Calculated properties

With r2SCAN, we obtain for Pa2ZnAl3 (space group P63/mmc) a C_abs/V of a small sphere in water (400–700 nm) of 14 μm²/μm³ and a C_abs/V of a small sphere in water (700–1350 nm) of 3.6 μm²/μm³.

Calculations on trigonal Os₂FeO₈ (space group #147) with r2SCAN+rVV10 yield a magnetic moment of 0.18 μB/atom.

With r2SCAN+rVV10, we obtain for rhombohedral ZrScSb₂ (space group #166) a ⟨q_Bader⟩(Sc) of 1.55 e, a ⟨q_Bader⟩(Zr) of 1.53 e and a ⟨q_Bader⟩(Sb) of -1.54 e.

Calculations on tetragonal ReCs₄O₅ (space group #79) with r2SCAN+rVV10 yield a saturation magnetisation μ_0M_s of 0.051 T.